Simulation summary

C7H5Br2NO2 (P-1, no. 2), -3% axial strain in the [001] direction by r2SCAN+D3(BJ) -> theoretical min. direct gap 2.946 eV
Y6Co4AgAu (I4/mmm) by HSE06 -> theoretical energy band gap 0.0 eV
Hg2NBr (P63/mmc, no. 194) by GGA-PBEsol -> average electron effective mass 0.29 m_e
La4Y3AlO12 (P-1, no. 2), under biaxial strain of +1.2% in the (100) plane by r²SCAN -> cell parameter a 5.671 Å, lattice parameter b 5.998 Å, lattice parameter c 8.487 Å, mass density 5.991 g cm⁻³, mean distance to the closest neighbouring atom 2.166 Å, minimum first-shell coordination distance d_min of Al 1.949 Å
wurtzite-stannite Cu2HgGeS4 (Pmn21) by GLLB-SC -> theoretical energy band gap 1.1 eV; vs observed: band gap = 1.6 eV (high-temperature orthorhombic)
LaNi4Co (Cmmm, no. 65) by r²SCAN (remark: doubtful: it includes the strain energy of another functional's geometry) -> E_f -0.2 eV atom⁻¹; vs observed: LaNi4Co (CaCu5 type, P6/mmm): formation enthalpy = -147.3 kJ/mol (298 K)
In3AsS3 (Cm, no. 8) by vdW-DF-cx -> theoretical min. direct gap 0.349 eV
TiCl3, 2D slab, uniaxial strain of +4% parallel to the shortest primitive vector by GGA-PBEsol -> vacuum work function 5.1 eV
C6H3F3 (C2/c, no. 15) by HSE06+D3 -> minimum first-shell coordination distance d_min of H 1.080 Å, largest H–ligand distance in the first coordination shell 1.081 Å
RhPt6Ag3 (P3m1, no. 156) by HSE06 -> DOS within ~0.2 eV of E_F 0.519 states/eV per atom, spin polarisation in the vicinity of the Fermi level -27.21 %, largest atomic spin magnetic moment 1.609 μB
FeCo2Pb (Fm-3m), on the lattice of FeCo2Ga by r²SCAN -> bulk modulus B_0 376 GPa
RbKLu2P2O (I4mm, no. 107) by GGA-PBEsol -> volume per atom 24 Å³ per atom
CsKCu2C4 (P4/mmm, no. 123) by HSE06 -> strong-absorption onset (α = 10 μm⁻¹) 3.108 eV, power reflection coefficient at 589 nm 10.88 %, n at 589 nm 1.985, Im(ñ) at 589 nm 0.000, n at 193 nm 1.267, Im(ñ) at 193 nm 0.353
BaScAgSe3 (P21/m, no. 11), under biaxial strain of -0.8% in the (001) plane by GGA-PBEsol -> average electron effective mass 0.48 m_e
NiZnSi6N6 (Fm-3m) by B3PW91 -> theoretical energy band gap 1.7 eV
CoPd5 (R32), at 12 GPa by BLYP -> net magnetization 0.6 Bohr magnetons per atom